Pr3GeN (space group Pm-3m, #221) / DFT (r2SCAN) / hyperbolic window width ΔE 0.00 eV / C* 5 / CIELAB lightness 74 / red–green coordinate a* 4 / color coordinate b* 3 / minimum plasma frequency over polarization directions 4.46 eV